DFT results

Formula	Symmetry	Case	Functional	Remark	Result
IrGaO4	I41md	-	HSE	doubtful: the average over energy may be far from the value at the Fermi level itself, and can even change the other way	density of states within about 0.4 eV of the Fermi energy 0.178 states/eV per atom
MgCuIn4	#140	Cd_Mg, substitution level 1/4	HSE03	-	density of states within about 0.4 eV of the Fermi energy 0.283 states/eV per atom
TiO	Fm-3m	-	MS0	-	density of states within about 0.4 eV of the Fermi energy 0.639 states/eV per atom
TaTe2Br2	#12	I_Te (4-fold site), substitution level 1/16	rVV10	-	density of states within about 0.4 eV of the Fermi energy 0.319 states/eV per atom
NiAs-type AuSn	-	-	r2SCAN+SOC	-	density of states within about 0.4 eV of the Fermi energy 0.306 states/eV per atom
Mn2RhSe4	#1	neutral Vac_Se (next to 4 Mn and 1 Rh), 35 atoms per supercell	GGA-PBEsol	-	density of states within about 0.4 eV of the Fermi energy 0.603 states/eV per atom; largest on-site spin moment 3.318 μ_B
Zr2RhNiCu2In2	#115	neutral In_Ni, 32 atoms per supercell	HSE	-	density of states within about 0.4 eV of the Fermi energy 0.348 states/eV per atom
WSi4C5	#156	Ge_Si (site 2 of 4), substitution level 1/16	DFT-LDA	-	density of states within about 0.4 eV of the Fermi energy 0.203 states/eV per atom
ordered Mg0.75Zn0.25Cu2	#8	neutral Vac_Cu (site 2 of 6), 36 atoms per supercell	r2SCAN+D3(BJ)	-	density of states within about 0.4 eV of the Fermi energy 0.342 states/eV per atom
Ba2Ga3Al4Ge	#115	-	HSE	doubtful	density of states within about 0.4 eV of the Fermi energy 0.174 states/eV per atom
BaPd4B	#62	neutral Pd_i, 24 atoms per supercell	r2SCAN+rVV10	-	density of states within about 0.4 eV of the Fermi energy 0.275 states/eV per atom
FeRhNi2	P4/mmm	-	AM05	-	density of states within about 0.4 eV of the Fermi energy 1.029 states/eV per atom; spin polarization near the Fermi level -13.91 %; largest on-site spin moment 2.904 μ_B
Mg4La3Sc	P4/mmm	-	HSE12s	-	density of states within about 0.4 eV of the Fermi energy 0.897 states/eV per atom
Hf2Zr4S3	#2	-	r²SCAN	-	density of states within about 0.4 eV of the Fermi energy 0.369 states/eV per atom; shear modulus (VRH average) 57.96 GPa; isotropic Young's modulus in the Voigt–Reuss–Hill (VRH) scheme 151.6 GPa; mixing energy relative to Zr2S and Hf2S in the P-3m1 structure 2.110 meV atom⁻¹; Poisson's ratio (Hill) 0.308; isotropic aggregate V_P 5.255 km/s
KV5S8	#12	neutral Va_S (site 4 of 4), 28 atoms per supercell	r²SCAN	-	density of states within about 0.4 eV of the Fermi energy 0.390 states/eV per atom; spin polarization near the Fermi level 90.50 %; total spin magnetic moment of the cell 22 μ_B; largest on-site spin moment 2.095 μ_B
La2Ru3Ni	R-3m	Sr substituting for La, 1 in 8	HSE	-	density of states within about 0.4 eV of the Fermi energy 0.431 states/eV per atom
Nb4AlC3 MAX phase	-	-	AM05	-	density of states within about 0.4 eV of the Fermi energy 0.313 states/eV per atom
Ta3MoC2	#156	-	rev-vdW-DF2	-	density of states within about 0.4 eV of the Fermi energy 0.343 states/eV per atom
Nb3S4	P63/m	-	HSE	-	density of states within about 0.4 eV of the Fermi energy 0.318 states/eV per atom
La3RuIn	#161	Mg_In, substitution level 1/6	HSEsol	-	density of states within about 0.4 eV of the Fermi energy 0.601 states/eV per atom
211 MAX phase V2AlC	-	Se_C, substitution level 1/8	r2SCAN+SOC	-	density of states within about 0.4 eV of the Fermi energy 0.620 states/eV per atom
TaRuP	Pnma	-	r²SCAN	-	density of states within about 0.4 eV of the Fermi energy 0.300 states/eV per atom
BaZn5	Cmcm	Ca substituting for Ba, 1 in 4	HSE	-	density of states within about 0.4 eV of the Fermi energy 0.345 states/eV per atom
ordered Hf0.4Zr0.6Se1.4Te0.6	#1	-	r²SCAN	-	density of states within about 0.4 eV of the Fermi energy 0.146 states/eV per atom